* Pb2Si (No. 156): WC atomic volume 33.0 Å^3/atom
* MoRh6Si (P4/mmm): DFT-PBEsol minimum optical phonon frequency ω_min at the Γ point (imaginary modes negative) 84.72 cm⁻¹
* HfV2Al4 (I4/mmm): PBEsol+DMFT calculated band gap 0.00 eV
* In6PAs4Sb (No. 156): PET-OMAD-S (machine-learned potential) arithmetic mean of the Voigt and Reuss shear moduli 18.93 GPa, E_VRH 50.53 GPa, elastic stiffness c11 81.04 GPa, elastic stiffness c12 38.33 GPa, elastic stiffness c13 30.48 GPa, elastic stiffness c33 97.39 GPa
* alpha-WO3 (No. 129), shear strain of +3% between the [001] and [110] directions: AM05 total energy per atom referenced to zero strain 2.305 meV per atom, shear stress 1.752 GPa
* Ca2Ti2SnSiO10 (No. 5), under biaxial strain of +2.25% in the (010) plane, other dimensions fixed: DFT-r2SCAN (remark: without LO-TO splitting) ω_max(Γ) 903 cm⁻¹
* Ba2PdPtTe2 (No. 7): DFT-r2SCAN transverse sound velocity vt of the polycrystalline aggregate 1.783 km/s, Debye temperature from elastic wave velocities 192.7 K
* Mo2Si (No. 140), shear strain of +1.8% between the [100] and [001] directions: DFT-r2SCAN average nearest-neighbor distance ⟨dNN⟩ 2.510 Å, smallest first-neighbour distance of molybdenum 2.535 Å, maximum first-shell bond length around molybdenum 3.162 Å
* In2Al3As3P2 (No. 160), (0001) plane strained biaxially by +0.5%: RS-DDH calculated band gap 2.02 eV
* Ga2InAsS3 (No. 8): DFT-PBEsol conduction-band effective mass 0.13 m_e
* CaAuF5 (No. 2): SevenNet-0 (machine-learned potential) atomic volume 18.9 Å^3/atom
* Ti5VC3N3 (No. 156): AM05 atomic volume 9.4 Å^3/atom
* In4Se3S (No. 160), uniaxial strain ∥ [11-20]: +1%: r²SCAN+D3(BJ)-ATM calculated band gap 0.85 eV
* MoPb2 (I4/mcm): PET-OMat-S (machine-learned potential) bulk modulus 91 GPa
* PdPbF6 (No. 166): DFT-PBEsol unit cell dimension a 7.300 Å, unit-cell edge length c 6.937 Å, density 6.654 g/cm^3, average nearest-neighbor distance ⟨dNN⟩ 2.014 Å
* InGa3AsBi3 (Amm2), +0.5% biaxial strain in the (001) plane: DFT-r2SCAN (remark: without LO-TO splitting) ω_max(Γ) 212 cm⁻¹
* Ac4AsPH4Br2 (No. 12): r²SCAN+D3(BJ)-ATM mean clamped-ion dielectric constant 6.628, long-wavelength index of refraction (isotropic average) 2.575
* LiRuIn2 (Fm-3m): DFT-r2SCAN minimum optical phonon frequency ω_min at the Γ point (imaginary modes negative) 144.6 cm⁻¹, dimensionless electron–phonon coupling λel-ph 0.345, conduction-electron mean free path at 300 K 9.570 nm
* InAl7As5Sb3 (No. 160): DFT-PBEsol (remark: without LO-TO splitting) ω_max(Γ) 370 cm⁻¹
* Ta6MoRh (No. 65): DFT (LDA) electronic DOS in a window of about ±0.2 eV centered on the Fermi energy 0.624 states/eV per atom
* CuPS3 (No. 136): DFT-r2SCAN minimum optical phonon frequency ω_min at the Γ point (imaginary modes negative) 42.61 cm⁻¹, mean clamped-ion dielectric constant 6.502, long-wavelength index of refraction (isotropic average) 2.550
* CuAl5 (P2/m): EAM (force field) (remark: without LO-TO splitting) ω_max(Γ) 307 cm⁻¹
* MgRh2PtB (No. 123): SevenNet-l3i5 (machine-learned potential) bulk modulus 188 GPa
* WRh (Pmma): DFT-r2SCAN electronic DOS in a window of about ±0.2 eV centered on the Fermi energy 0.698 states/eV per atom, average electron speed at the Fermi level 5.448 10⁵ m/s